r²SCAN gives AgGaGeSe4 (I-4, #82) (under uniaxial strain of -1.2% in the [100] direction) a lowest optical phonon at the zone centre (negative if imaginary) of 48.43 cm⁻¹, a mean electronic relative permittivity of 7.602 and a long-wavelength refractive index (mean over directions) of 2.757.
GGA-PBEsol predicts that Y2PdPtAu2Ag2 (C222) has a volume of 18 Å³ per atom.
AM05 gives Ag2KO4Rb (Amm2, #38) (at a pressure of 7.5 GPa) a volume of 16 Å³ per atom.
BEEF-vdW gives AgCuGa2SSeTe2 (P1, #1) (remark: doubtful: the gap is so narrow that the bands may be inverted) a mean electron effective mass of 0.04 electron masses.